Calculated properties

Q: What does r2SCAN+U+rVV10 give for NaCaTiCl6 (C2/c)?
A: The E_hull is 6 meV/atom and the volumetric mass density is 2.39 g/cc.